DFT results

Compound, Case, Functional, Remark, Energy of the adsorbed products relative to the separated reactants [eV]
OH-terminated amorphous HfO2 (6.7 OH nm⁻²), "reaction [C5H9O2]* + Hf(NMe2)4 → NMe2* + [C5H9O2]Hf(NMe2)3* (Hf(NMe2)4 = tetrakis(dimethylamido)hafnium) at a full inhibitor layer of pivalic acid (bound by tBuCOOH + OH* → C5H9O2* + H2O; 3.3 per nm²), less one molecule per cell,, lateral cell area: 1.19 nm²", optB88-vdW//r2SCAN+rVV10, not checked against measurements; in the adsorbed product the ligand only bridges to the surface; one patch of a glass that a learned potential made, -0.77